Simulation summary

Crystal; Space group; Case; Method; Result
SrMnRhGe2; I-4m2; (103) surface, ending in Rh over Ge; r²SCAN; work function 3.9 eV
4H-SiC; P63mc; Sc on Si's site next to Ti on Si's site; HSE; "binding energy (positive if they attract) (Sc_Si(0) + Ti_Si(0) → Sc_Si–Ti_Si(0)) 0.09 eV; binding energy (positive if they attract) (Sc_Si(-1) + Ti_Si(0) → Sc_Si–Ti_Si(-1)) 0.13 eV"
WMoFeB2; Imm2; (001) surface, ending in Mo over W and, on the other side, ending in FeB2 over W; r²SCAN; "mean surface energy 3.45 J/m²; mean tensile surface stress averaged over directions 3.0 N/m"
Y2ZnS4; Pnma; Mg on Y's site, site 4a at 0 0 0, in the growth that favours it most; r2SCAN with HSE06 band edges; formation energy with Fermi level in mid gap 0.16 eV
tetragonal MgHgZn2Se4; #121; aluminum-for-zinc substitution (Al_Zn); r2SCAN+rVV10 with HSE06 band edges; "transition level above valence band (+1/0) 1.96 eV; transition level below conduction band (+1/0) 0.02 eV"
tetragonal Y4ScRh5; #123; (001) face, Y-terminated, with Rh, Y, Rh, Y, Rh and Y beneath; r²SCAN; work function 3.7 eV
diamond-cubic Ge; -; Ti_i diffusion, charge state +2, unpaired electrons: 2; r²SCAN; migration barrier (in all three dimensions) 1.05 eV
trigonal Ba2LaFe3O9; #164; (10-11) face, terminated by half a layer of FeO2, with LaO, FeO2 and BaO beneath, from the bulk band edges; r²SCAN; ionization potential 4.7 eV